Computed values

Crystal; Space group; Functional; Volume per atom [Å³/atom]
Be3NiFe2; P6_3/mmc; GGA-PBE; 9.2